crystal; system; theory; remark; initial-state ΔBE(In 1s) vs. the In mean in the defect-free film [eV]; initial-state In 1s core-level binding energy shift relative to the same atom in the defect-free structure [eV]
amorphous phase of InGaZnO4 (270 K/ps quench); "In atom (bonded to 5 O; to 6 O without the defect; 2.54 Å from the defect) at an O vacancy holding one H (charge -1; as H on metal; the missing O was bonded to 2 In and 1 Ga; nearest metals Zn at 1.7 Å, In at 2.0 Å, In at 2.5 Å, Zn at 3.0 Å and Ga at 3.5 Å)"; r2SCAN; "not checked against measurements; a learned potential made the glass; it may ionize in a larger cell; metals trap two of the electrons, and in HSE06 such forms are almost never as stable as charge +1; without the cell's charged background, about 0.2 eV higher per unit of positive charge; with the core hole its sign may differ"; -0.36; -0.43